Computed values

Ga$_2$Li$_3$ (space group R$\bar{3}$m, No. 166), (0001) surface, 18.4 Å thick; r2SCAN; N(E) within ~0.2 eV of E$_F$: 0.330 states/eV per atom